First-principles data

We ran PBE+D3(BJ) on a neutral Ti vacancy in 1T-TiS2 (P-3m1) (27-atom cell) (remark: doubtful: the cell, or its vacuum, may be too small for this result) and found that its DOS near EF (about ±0.4 eV) is 0.141 states/eV per atom.
When a V_{N}^× center (site 1 of 4) in HfZr2TiN4 (Pmm2) (32 atoms/cell) is calculated with PBEsol, the DOS near EF (about ±0.4 eV) is 0.368 states/eV per atom.
We ran PBEsol on InB2P2As (I-4m2) and found that its DOS near EF (about ±0.4 eV) is 0.070 states/eV per atom.
We ran r²SCAN on a V_{Si}^× center in Pt3Pd3GeSi2 (P31m) (27 atoms/cell) and found that its DOS near EF (about ±0.4 eV) is 0.330 states/eV per atom.
When a V_{Cd}^× center in CdZn5 (P-6m2) (24 atoms/cell) is calculated with LDA, the DOS near EF (about ±0.4 eV) is 0.266 states/eV per atom.
We ran PBE on substitutional vanadium on the Ti site in Ti2CN (R-3m) (1 out of 14) and found that its DOS near EF (about ±0.4 eV) is 0.345 states/eV per atom.
We ran PBE on Na substituting for Zr in Zr2FeCo3 (R-3m) (25% Na) and found that its DOS near EF (about ±0.4 eV) is 1.058 states/eV per atom, its degree of spin polarisation around EF is -38.18 %, its total spin magnetic moment of the cell is 8.822 μ_B and its highest spin moment of any atom is 2.269 μ_B.
We ran PBEsol on an Al_{Ge} center in Ti3VSi2Ge2 (Pmmm) (-1.6% biaxial strain in the (001) plane (indexed on the ordered cell), 25% Al doping) and found that its DOS near EF (about ±0.4 eV) is 0.713 states/eV per atom.
We ran PBE on a Pb_{Pt} center (8-fold site) in MnFe2Pt (Pmm2) (12.5% Pb doping) and found that its DOS near EF (about ±0.4 eV) is 0.959 states/eV per atom, its degree of spin polarisation around EF is -27.26 %, its total spin magnetic moment of the cell is 71.95 μ_B and its highest spin moment of any atom is 3.268 μ_B.
When a V_{Te}^× center in PbSnSe2Te (R3m) (35 atoms/cell) is calculated with LDA, the DOS near EF (about ±0.4 eV) is 0.521 states/eV per atom.
We ran SCAN on α-zirconium monosilicide (Pnma) (with -1.6% equibiaxial strain applied parallel to (001)) and found that its DOS near EF (about ±0.4 eV) is 0.278 states/eV per atom.
We ran LAK on a Ru_{Ir} center in cubic Laves phase SrIr2 (25% Ru doping) (remark: doubtful: the average over energy may be far from the value at the Fermi level itself, and can even change the other way) and found that its DOS near EF (about ±0.4 eV) is 0.855 states/eV per atom.